* MgCd7O8 (P3m1): PBEsol density 6.245 g/cm³, mean distance to the nearest neighbour 2.143 Å, lattice constant a 3.560 Å, lattice constant c 22.75 Å, mean distance from the Cd site to its 4 nearest neighbours 2.180 Å
* HgSb (Pbca): PBEsol density 9.283 g/cm³, mean distance to the nearest neighbour 2.770 Å, lattice constant a 6.665 Å, lattice constant b 8.174 Å, lattice constant c 8.468 Å, mean distance from the Hg site to its 5 nearest neighbours 3.026 Å
* Sc2AlN3 (#146): PBEsol density 3.605 g/cm³, mean distance to the nearest neighbour 2.007 Å, lattice constant a 6.146 Å, mean distance from the Sc site to its 4 nearest neighbours 2.109 Å
* GeVCSn (#115): PBE density 5.689 g/cm³, mean distance to the nearest neighbour 2.242 Å, lattice constant a 3.333 Å, lattice constant c 13.36 Å, mean distance from the V site to its 2 nearest neighbours 1.955 Å
* TiNbC2 (R-3m): PBEsol density 6.535 g/cm³, mean distance to the nearest neighbour 2.179 Å, lattice constant a 3.096 Å, lattice constant c 15.13 Å, mean distance from the Nb site to its 6 nearest neighbours 2.205 Å
* BiPFe2O6 (#160), spin-unpolarized: PBEsol density 6.211 g/cm³, mean distance to the nearest neighbour 1.756 Å
* As2TaNbO8 (#6): PBEsol density 6.021 g/cm³, mean distance to the nearest neighbour 1.903 Å, lattice constant a 4.571 Å, lattice constant b 3.106 Å, lattice constant c 10.71 Å, β of the conventional cell 90.45 °
* HfTiZr2Se8 (C222): PBE density 5.498 g/cm³, mean distance to the nearest neighbour 2.609 Å, lattice constant a 7.476 Å, lattice constant b 11.25 Å, lattice constant c 7.477 Å, mean distance from the Se site to its 3 nearest neighbours 2.645 Å
* YHf2TaO8 (#82): r2SCAN density 9.076 g/cm³, mean distance to the nearest neighbour 1.997 Å, lattice constant a 5.132 Å, lattice constant c 10.49 Å, mean distance from the Y site to its 8 nearest neighbours 2.324 Å
* MgNi2Ga (#225): PBEsol density 7.045 g/cm³, mean distance to the nearest neighbour 2.529 Å, lattice constant a 5.841 Å, mean distance from the Ga site to its 8 nearest neighbours 2.529 Å
* cubic BTO, ε_biax = +1.2% in the (001) plane: r2SCAN density 5.968 g/cm³, mean distance to the nearest neighbour 2.168 Å, shortest distance from Ba to its first shell of neighbours 2.832 Å, longest distance from Ba to its first shell of neighbours 2.861 Å, strain normal to the (001) plane -0.831 %; vs experimental value: unstrained BaTiO3 (cubic, Pm-3m): density = 6.02 g/cm³
* Cs2CuBiCl6 (#123): PBEsol density 4.306 g/cm³, mean distance to the nearest neighbour 2.731 Å, lattice constant a 5.341 Å, lattice constant c 10.15 Å, mean distance from the Cl site to its 2 nearest neighbours 2.626 Å